First-principles data

## hexagonal diamond (C)
PBEsol results
computed smallest direct gap: 4.914 eV
expt.: C (diamond): smallest direct gap 7.3 eV (E0' transition)

## PbSn4Te5 [I4/mmm]
HSE06 results
computed smallest direct gap: 0.372 eV